According to PBEsol+SOC, the lithium uranium bromide Li2UBr6 (C2/m) has a largest local spin magnetic moment μ_spin of 1.624 μ_B and a maximum absolute site-resolved orbital moment m_orb of 3.291 μ_B.
At the r2SCAN level, Sc4MgCdS8 (F-43m) shows a formation energy referenced to the Fd-3m phases of Sc2CdS4 and Sc2MgS4 of 1.042 meV/atom.
According to HSE12s, a two-dimensional (2D) nanosheet of CoO8Cl2 has a calculated largest spacing between adjacent energy levels near the Fermi level of 6.629 eV, a calculated energy gap between occupied and unoccupied states of 6.629 eV and a largest local spin magnetic moment μ_spin of 2.797 μ_B.
At the PET-OMat-S (machine-learned potential) level, Cd_Al in Hf-Fe-Pd-Al compound HfFePdAl (I-4m2) (1-in-8 replacement) shows a substitutional energy of 1.3 eV.
In experiments on MgS (Fm-3m), the formation enthalpy is -346 kJ/mol (298.15 K). According to HSE06, the magnesium sulfide MgS (P42/mnm) has a heat of formation of -1.5 eV per atom.
At the PBEsol level, K5H4F (Immm) shows a mean atomic volume of 21 Å3/atom.
At the HSEsol level, Cu substituting for Zn in LaZnC (C2/m) (1 in 8) shows an electronic DOS in a window of about ±0.4 eV centered on the Fermi energy of 0.573 states/eV per atom.
According to r2SCAN, neutral La_In (site 1 of 2) in Ca-La-Ni-In compound CaLaNi4In2 (Pmm2) (32-site supercell, all Δμ = 0 relative to the elemental phases) has a ΔE_f of 1.1 eV.